DFT results

Ru [P63/mmc], Ar migration by the interstitial mechanism, in the fastest direction, within the (001) plane | r²SCAN+rVV10 + harmonic transition-state theory on rescaled r²SCAN geometries and vibrations (remark: not checked against measurements; the small cell strains the interstitial, raising its energy; the small cell strains the saddle, raising its energy; most of the impurity would be trapped at vacancies, so a measured diffusivity would be lower) | log10 diffusivity (m²/s, T = 100 °C): -18.9 | log10 diffusivity (m²/s, T = 400 °C): -13.3 | log10 diffusivity (m²/s, T = 800 °C): -10.8 | activation energy for diffusion from the Arrhenius slope at 400 °C: 0.92 eV | base-10 logarithm of the Arrhenius prefactor for diffusion in m²/s at 400 °C: -6.4
additional H atom in a-Ru80P20, average over simulation cells, without tunneling correction | PBEsol + harmonic transition-state theory on rescaled r²SCAN geometries and vibrations (remark: the same calculation in r2SCAN missed its lab check on diffusion barriers; for H in metallic glasses such barriers are mostly above the measured ones; a learned potential made the glass; may be off by several orders of magnitude) | log₁₀[D(25 °C)/(m²/s)]: -19.2 | log₁₀[D(100 °C)/(m²/s)]: -16.7 | log₁₀[D(400 °C)/(m²/s)]: -12.2
Ta2C [P-3m1], Cl migration by the interstitial mechanism, at rest Cl takes a site of C and pushes that atom out, in the fastest direction, within the (001) plane | RPBE + harmonic transition-state theory on rescaled r²SCAN geometries and vibrations (remark: not checked against measurements; the lowest interstitial has a host atom off its site, which may take a high barrier to reach; in the undisturbed crystal it would dissolve less, bind to vacancies more strongly and perhaps move faster; one saddle of the network is mostly a move of host atoms, with an assumed prefactor; one hop wasn't confirmed by a DFT saddle, so a barrier may be higher; most of the impurity would be trapped at vacancies, so a measured diffusivity would be lower; reaching this path from the most stable site may cost more) | log10 diffusivity (m²/s, T = 100 °C): -37.1 | log10 diffusivity (m²/s, T = 400 °C): -23.9 | log10 diffusivity (m²/s, T = 800 °C): -17.8 | activation energy for diffusion from the Arrhenius slope at 400 °C: 2.19 eV | base-10 logarithm of the Arrhenius prefactor for diffusion in m²/s at 400 °C: -7.6
tetragonal AlN2Ti [I41/amd], migration of the Cl interstitial, Cl replacing N at rest, the N atom expelled, D along [001] (slowest direction) | r²SCAN+rVV10 + harmonic transition-state theory on rescaled r²SCAN geometries and vibrations (remark: not checked against measurements; the small cell strains the interstitial, raising its energy; the small cell strains the saddle, raising its energy; a lower path may have been missed; most of the impurity would be trapped at vacancies, so a measured diffusivity would be lower) | log10 diffusivity (m²/s, T = 100 °C): -60.6 | log10 diffusivity (m²/s, T = 400 °C): -36.5 | log10 diffusivity (m²/s, T = 800 °C): -25.4 | activation energy for diffusion from the Arrhenius slope at 400 °C: 3.99 eV | base-10 logarithm of the Arrhenius prefactor for diffusion in m²/s at 400 °C: -6.7
orthorhombic titanium monosilicide [Pnma], migration of the P interstitial, [001] direction, where diffusivity is lowest | PBEsol + harmonic transition-state theory on rescaled r²SCAN geometries and vibrations (remark: not checked against measurements; most of the impurity would be trapped at vacancies, so a measured diffusivity would be lower) | log10 diffusivity (m²/s, T = 100 °C): -36.5 | log10 diffusivity (m²/s, T = 400 °C): -23.0 | log10 diffusivity (m²/s, T = 800 °C): -16.7 | activation energy for diffusion from the Arrhenius slope at 400 °C: 2.24 eV | base-10 logarithm of the Arrhenius prefactor for diffusion in m²/s at 400 °C: -6.2
orthorhombic zirconium disilicide [Cmcm], migration of the P interstitial, P replacing Si at rest, the Si atom expelled, D along [010] (slowest direction) | PBEsol + harmonic transition-state theory on rescaled r²SCAN geometries and vibrations (remark: not checked against measurements; one saddle of the network is mostly a move of host atoms, with an assumed prefactor; a lower path may have been missed; most of the impurity would be trapped at vacancies, so a measured diffusivity would be lower) | log10 diffusivity (m²/s, T = 100 °C): -43.2 | log10 diffusivity (m²/s, T = 400 °C): -27.0 | log10 diffusivity (m²/s, T = 800 °C): -19.5 | activation energy for diffusion from the Arrhenius slope at 400 °C: 2.68 eV | base-10 logarithm of the Arrhenius prefactor for diffusion in m²/s at 400 °C: -6.9
hexagonal titanium diboride [P6/mmm], migration of the C interstitial, along the fastest diffusion direction, in the (001) plane | RPBE + harmonic transition-state theory on rescaled r²SCAN geometries and vibrations (remark: not checked against measurements; one hop wasn't confirmed by a DFT saddle, so a barrier may be higher; most of the impurity would be trapped at vacancies, so a measured diffusivity would be lower; reaching this path from the most stable site may cost more) | log10 diffusivity (m²/s, T = 100 °C): -8.5 | log10 diffusivity (m²/s, T = 400 °C): -8.2 | log10 diffusivity (m²/s, T = 800 °C): -8.0 | activation energy for diffusion from the Arrhenius slope at 400 °C: 0.06 eV | base-10 logarithm of the Arrhenius prefactor for diffusion in m²/s at 400 °C: -7.8
hexagonal AlCTi2 [P63/mmc], migration of the Cl interstitial, [001] direction, where diffusivity is lowest | r²SCAN+rVV10 + harmonic transition-state theory on rescaled r²SCAN geometries and vibrations (remark: not checked against measurements; one saddle of the network is mostly a move of host atoms, with an assumed prefactor; a lower path may have been missed; most of the impurity would be trapped at vacancies, so a measured diffusivity would be lower) | log10 diffusivity (m²/s, T = 100 °C): -74.9 | log10 diffusivity (m²/s, T = 400 °C): -44.2 | log10 diffusivity (m²/s, T = 800 °C): -30.0 | activation energy for diffusion from the Arrhenius slope at 400 °C: 5.09 eV | base-10 logarithm of the Arrhenius prefactor for diffusion in m²/s at 400 °C: -6.1
Co [Fm-3m], Br migration by the interstitial mechanism, ferromagnetic, on the way Br takes a site of Co and pushes that atom out | RPBE + harmonic transition-state theory (remark: not checked against measurements; the small cell strains the interstitial, raising its energy; the small cell strains the saddle, raising its energy; one saddle of the network is mostly a move of host atoms, with an assumed prefactor; most of the impurity would be trapped at vacancies, so a measured diffusivity would be lower) | log10 diffusivity (m²/s, T = 100 °C): -15.4 | log10 diffusivity (m²/s, T = 400 °C): -11.6 | log10 diffusivity (m²/s, T = 800 °C): -9.9 | activation energy for diffusion from the Arrhenius slope at 400 °C: 0.62 eV | base-10 logarithm of the Arrhenius prefactor for diffusion in m²/s at 400 °C: -6.9
hexagonal tantalum disilicide [P6222], migration of the O interstitial, along the fastest diffusion direction, in the (001) plane | r²SCAN+rVV10 + harmonic transition-state theory on rescaled r²SCAN geometries and vibrations (remark: not checked against measurements; reaching this path from the most stable site may cost more) | log10 diffusivity (m²/s, T = 100 °C): -13.3 | log10 diffusivity (m²/s, T = 400 °C): -10.4 | log10 diffusivity (m²/s, T = 800 °C): -9.1 | activation energy for diffusion from the Arrhenius slope at 400 °C: 0.47 eV | base-10 logarithm of the Arrhenius prefactor for diffusion in m²/s at 400 °C: -6.8
hexagonal pentatitanium trisilicide [P63/mcm], migration of the F interstitial, fastest direction: [001] | r²SCAN+rVV10 + harmonic transition-state theory on rescaled r²SCAN geometries and vibrations (remark: not checked against measurements) | log10 diffusivity (m²/s, T = 100 °C): -32.7 | log10 diffusivity (m²/s, T = 400 °C): -21.1 | log10 diffusivity (m²/s, T = 800 °C): -15.7 | activation energy for diffusion from the Arrhenius slope at 400 °C: 1.93 eV | base-10 logarithm of the Arrhenius prefactor for diffusion in m²/s at 400 °C: -6.7